We ran DFT-PBEsol on HfSiGe2O8 [C2/m, #12] and found that its ΔE_f is -2.44 eV atom⁻¹. We ran DFT-r2SCAN on HgCd3S3Te [R3m] and found that its ΔE_f is -0.59 eV atom⁻¹. When ScIn3C3 [P63/mmc, #194] is calculated with SCAN+rVV10 (remark: doubtful: it includes the strain energy of another functional's geometry), the ΔE_f is 0.44 eV atom⁻¹. We ran RPA@r²SCAN on Li3SbO4 [I4/mmm, #139] (remark: doubtful: it includes the strain energy of another functional's geometry) and found that its ΔE_f is -1.99 eV atom⁻¹.